Simulation summary

[r2SCAN-D4//ωB97X-D3(BJ)] O⁺ fragment ion production via e⁻ + PtOCl → PtCl + O⁺ + 2e⁻ in the gas phase (remark: not checked against measurements; a ground state's spin is unsure): 0 K thermochemical limit for the reaction = 18.44 eV
[PBE0-D3(BJ)//ωB97X-D3(BJ)] gas-phase dissociative electron attachment e⁻ + ScMe2(OH) → ScMe(OH)⁻ + CH3 (remark: not checked against measurements): 0 K thermochemical limit for the reaction = 2.21 eV
[ωB97M-V//ωB97X-D3(BJ)] the gas-phase ion-pair formation e⁻ + AlH2(SiH3) → AlH(SiH3)⁺ + H⁻ + e⁻ (remark: not checked against measurements): 0 K thermochemical limit for the reaction = 9.26 eV
[ωB97M-V//ωB97X-D3(BJ)] gas-phase dissociative ionization e⁻ + GeMeF2 → GeF2⁺ + CH3 + 2 e⁻ (remark: not checked against measurements): 0 K thermochemical limit for the reaction = 12.48 eV
[PBE0-D3(BJ)//ωB97X-D3(BJ)] gas-phase ion-pair formation e⁻ + ZnMe(NEtMe) → ZnMe⁻ + NEtMe⁺ (rearranged) + e⁻ (remark: not checked against measurements): 0 K thermochemical limit for the reaction = 7.37 eV
[ωB97M-V//ωB97X-D3(BJ)] electron-impact fragmentation of HfCl3(OAc) gas into the cation HfCl2(OAc)⁺ and the atomic anion Cl⁻ (remark: not checked against measurements): 0 K thermochemical limit for the reaction = 7.94 eV
[r2SCAN-D4//ωB97X-D3(BJ)] reaction IrBr(CO)2(g) + e⁻ → Ir(CO)2⁺(g) + Br(g) + 2e⁻ (remark: not checked against measurements; a ground state's spin is unsure): 0 K thermochemical limit for the reaction = 12.17 eV
[PBE0-D3(BJ)//ωB97X-D3(BJ)] the gas-phase dissociative ionization e⁻ + FeCp(SiH3)(CO) → Fe(SiH3)(CO)⁺ + Cp + 2 e⁻ (remark: not checked against measurements; a ground state's spin is unsure): 0 K thermochemical limit for the reaction = 10.76 eV
[B2GP-PLYP-D3(BJ)//ωB97X-D3(BJ)] gas-phase dissociative electron attachment e⁻ + GaMe2I → GaMe2 + I⁻ (remark: not checked against measurements): 0 K thermochemical limit for the reaction = 0.56 eV
[r2SCAN-D4//ωB97X-D3(BJ)] gas-phase dissociative ionization e⁻ + ReO3(OMe) → ReO3⁺ + OCH3 + 2 e⁻ (remark: not checked against measurements): 0 K thermochemical limit for the reaction = 14.70 eV
[B2GP-PLYP-D3(BJ)//ωB97X-D3(BJ)] the gas-phase dissociative ionization e⁻ + MgI(OH) → Mg(OH)⁺ + I + 2 e⁻ (remark: not checked against measurements): 0 K thermochemical limit for the reaction = 10.89 eV
[ωB97M-V//ωB97X-D3(BJ)] dissociative (e,2e) ionization of gas-phase C2HCl3 to CHCl⁺ and neutral CCl2, parent molecule: trichloroethylene: 0 K thermochemical limit for the reaction = 14.83 eV
[PBE0-D3(BJ)//ωB97X-D3(BJ)] Br⁺ fragment ion production via e⁻ + GaBrI → GaI + Br⁺ + 2e⁻ in the gas phase (remark: not checked against measurements): 0 K thermochemical limit for the reaction = 13.52 eV
[ωB97M-V//ωB97X-D3(BJ)] the gas-phase dissociative electron attachment e⁻ + TiCpMe2 → TiMe2⁻ + Cp (remark: not checked against measurements; spin-contaminated): 0 K thermochemical limit for the reaction = 3.58 eV
[r2SCAN-D4//ωB97X-D3(BJ)] electron-impact fragmentation of GaH(NH2)2 gas into the cation Ga(NH2)2⁺ and the atomic anion H⁻ (remark: not checked against measurements): 0 K thermochemical limit for the reaction = 9.49 eV
[B2GP-PLYP-D3(BJ)//ωB97X-D3(BJ)] gas-phase dissociative ionization e⁻ + CpH → Cp⁺ + H + 2 e⁻, parent molecule: cyclopentadiene (remark: this method's mean absolute error is over its lab check's limit): 0 K thermochemical limit for the reaction = 11.59 eV
[CCSD(T)//ωB97X-D3(BJ)] the gas-phase ion-pair formation e⁻ + InH(OMe)2 → InH(OMe)⁻ + OCH3⁺ (rearranged) + e⁻ (remark: not checked against measurements): 0 K thermochemical limit for the reaction = 8.50 eV
[CCSD(T)//ωB97X-D3(BJ)] dissociative electron attachment to gas-phase OsH2 yielding OsH⁻ + H (remark: not checked against measurements; a ground state's spin is unsure; spin-contaminated): 0 K thermochemical limit for the reaction = 1.79 eV
[r2SCAN-D4//ωB97X-D3(BJ)] the gas-phase ion-pair formation e⁻ + SnH3(iPr) → SnH2(iPr)⁺ + H⁻ + e⁻ (remark: not checked against measurements): 0 K thermochemical limit for the reaction = 9.42 eV
[ωB97M-V//ωB97X-D3(BJ)] dissociative attachment process e + PH(SiH3) → H⁻ + P(SiH3) in the gas phase (remark: not checked against measurements): 0 K thermochemical limit for the reaction = 2.51 eV
[CCSD(T)//ωB97X-D3(BJ)] O⁺ fragment ion production via e⁻ + SbO(OH) → Sb(OH) + O⁺ + 2e⁻ in the gas phase (remark: not checked against measurements): 0 K thermochemical limit for the reaction = 18.37 eV
[ωB97M-V//ωB97X-D3(BJ)] electron-impact fragmentation of SnS2 gas into the cation SnS⁺ and the atomic anion S⁻ (remark: not checked against measurements): 0 K thermochemical limit for the reaction = 9.30 eV
[r2SCAN-D4//ωB97X-D3(BJ)] the gas-phase ion-pair formation e⁻ + GaHBr → GaBr⁺ + H⁻ + e⁻ (remark: not checked against measurements): 0 K thermochemical limit for the reaction = 10.01 eV
[r2SCAN-D4//ωB97X-D3(BJ)] e + Re(OH)2 → OH + Re(OH)+ + 2e (dissociative ionization, gas phase) (remark: not checked against measurements; includes a large, rough spin-orbit shift; a ground state's spin is unsure): 0 K thermochemical limit for the reaction = 12.14 eV
[PBE0-D3(BJ)//ωB97X-D3(BJ)] the gas-phase dissociative ionization e⁻ + SiFBr3 → SiFBr2 + Br⁺ + 2 e⁻ (remark: not checked against measurements): 0 K thermochemical limit for the reaction = 15.60 eV
[PBE0-D3(BJ)//ωB97X-D3(BJ)] electron-impact fragmentation of WOCl4(C2H4) gas into the cation WCl4(C2H4)⁺ and the atomic anion O⁻ (remark: not checked against measurements): 0 K thermochemical limit for the reaction = 12.19 eV
[PBE0-D3(BJ)//ωB97X-D3(BJ)] gas-phase dissociative ionization e⁻ + GaH3(PMe3) → GaH2(PMe3)⁺ + H + 2 e⁻ (remark: not checked against measurements): 0 K thermochemical limit for the reaction = 8.55 eV
[B2GP-PLYP-D3(BJ)//ωB97X-D3(BJ)] gas-phase dissociative electron attachment e⁻ + Ta(O)H(OiPr)2 → Ta(O)H(OiPr)⁻ + OiPr (remark: not checked against measurements): 0 K thermochemical limit for the reaction = 4.59 eV
[ωB97M-V//ωB97X-D3(BJ)] gas-phase dissociative electron attachment e⁻ + NiCl2(NCMe) → NiCl2⁻ + MeCN, NCMe: acetonitrile (remark: not checked against measurements): 0 K thermochemical limit for the reaction = -2.05 eV
[r2SCAN-D4//ωB97X-D3(BJ)] dissociative (e,2e) ionization of gas-phase HfF3(NH2) to NH2⁺ and neutral HfF3 (remark: not checked against measurements): 0 K thermochemical limit for the reaction = 15.54 eV
[B2GP-PLYP-D3(BJ)//ωB97X-D3(BJ)] the gas-phase dissociative electron attachment e⁻ + mmp → CH3OCH2C(CH3)2⁻ (as loosely held pieces) + O, parent molecule: 1-methoxy-2-methyl-2-propoxyl radical (remark: not checked against measurements): 0 K thermochemical limit for the reaction = 2.71 eV
[r2SCAN-D4//ωB97X-D3(BJ)] gas-phase ion-pair formation e⁻ + IrMeCl3 → IrMeCl2⁺ + Cl⁻ + e⁻ (remark: not checked against measurements; a ground state's spin is unsure): 0 K thermochemical limit for the reaction = 8.04 eV